formula	symmetry	functional	formation energy referenced to the P2/m phases of Rb₂YScSe₄ and Rb₂YScS₄ [meV atom⁻¹]
Rb2YScSeS3	Pm	DFT (LDA)	1.288